| Crystal | Case | Theory | Remark | Polarization switching barrier [meV per formula unit] |
|---|---|---|---|---|
| polar orthorhombic (Pca21) HfO2 with In on 12.5% of the cation sites and Ta on 12.5% of the cation sites | stress-free, one quasi-random Hf24In4Ta4O64 cell, lowest unconstrained path found for polarization reversal in 32 formula units | HSE06 on r2SCAN+rVV10 geometries | not checked against measurements; the saddle is unconfirmed | 10.9 |